Computed values

r2SCAN+rVV10 predicts that CO2 adsorbed on bare bixbyite Y2O3(111) (coverage 0.52 per nm², intact) has a closest bonding distance of adsorbate C to surface Y of 2.66 Å, a closest bonding distance of adsorbate O to surface Y of 2.36 Å, a closest bonding distance of adsorbate C to surface O of 1.37 Å and a maximum change in C–O bond length upon adsorption of 0.101 Å.